DFT results

According to mTASK, CdGaON (Pca2₁, no. 29) has a computed band gap in mTASK of 1.49 eV.